Computed values

Within PET-OMat-S (machine-learned potential), a neutral Ni interstitial in AlNiPd₄P [P4/mmm] (supercell size: 28 atoms, reference: pure elements) is found to have a defect formation energy of 1.31 eV. Within LDA, a Sn atom occupying a Pt lattice site in Pt₃NaO₄ [Pm3̄n] (substituted fraction x = 1/12) (remark: doubtful: it includes the strain energy of another functional's geometry) is found to have a substitution energy of -1.97 eV. N substituting for S (site 1 of 2) in Y4SiSeS2 [P2/m] (12.5% N) was studied in r2SCAN, where its electronic DOS in a window of about ±0.4 eV centered on the Fermi energy equals 0.295 states/eV per atom. Within PBEsol+DMFT, a slab model of the (112̄0) surface of RhBaTeO₆ (slab thickness of about 8 Å, indexed in the ordered cell, O atoms nearest the surface replaced with S) is found to have a max. long-lived d moment (PM state) of 0.268 μ_B, a highest instantaneous on-site magnetic moment of the d electrons of 1.331 μ_B and a ratio of the quasiparticle effective mass to the band mass of 1.173. A Br atom occupying a Se lattice site in SbSeCl [P6₃mc] (substituted fraction x = 1/18) was studied in HSE06+D3(BJ) (remark: doubtful), where its substitution energy equals 0.28 eV. Ta7Ag [Im-3m] was studied in EAM (force field), where its compression modulus equals 168 GPa. FeCoNi3Pt3 [C2/m] was studied in r2SCAN, where its formation energy per atom equals -0.18 eV/atom. Within PBEsol, an Al atom occupying a Cd lattice site in NiCdCs₂F₆ [Fm3̄m] (substituted fraction x = 1/4) (remark: not the ground state) is found to have a calculated max. energy gap near EF of 0.634 eV and a calculated energy of the lowest unoccupied state relative to the highest occupied state of 0.000 eV. Neutral Mo on the vanadium site in Mo₂V [Cmcm] (36-atom simulation cell) was studied in HSE06, where its electronic DOS in a window of about ±0.4 eV centered on the Fermi energy equals 0.459 states/eV per atom. A Pd atom occupying a Cd lattice site in sphalerite-type cadmium telluride (substituted fraction x = 1/16) was studied in TM (remark: doubtful: it includes the strain energy of another functional's geometry), where its substitution energy equals 1.62 eV. Hf substituting for V (12-fold site) in V5Se4 [I4/m] (1 in 15) was studied in HISS (remark: doubtful: a missing or small moment may come from starting with too little spin, or none), where its electronic DOS in a window of about ±0.4 eV centered on the Fermi energy equals 0.338 states/eV per atom. Within HISS, a (0 1 0)-oriented MnLiF₄ surface [P2₁/c] (d_slab = 11.6 Å) is found to have a calculated Eg of 5.21 eV. Neutral Ag on the Au site (next to 6 Ba and 1 Pd) in AgAu₂PdBa₆ [R3] (30-atom simulation cell) was studied in BEEF-vdW, where its electronic DOS in a window of about ±0.4 eV centered on the Fermi energy equals 0.751 states/eV per atom. Within r²SCAN+rVV10, a (112̄0)-oriented NbRbCl₆ surface [R3̄m] (d_slab = 9.6 Å) is found to have an E_surf of 0.12 J m-2. Ce substituting for Zr in AlB2-type ZrB2 [P6/mmm] (1 in 8) was studied in PBEsol+SOC, where its electronic DOS in a window of about ±0.4 eV centered on the Fermi energy equals 0.286 states/eV per atom. Within rMS-RPBEl, the (100) surface of SrAu2Sn2 [P4/nmm] (9.3 Å film) (remark: doubtful) is found to have an electronic DOS in a window of about ±0.2 eV centered on the Fermi energy of 0.514 states/eV per atom.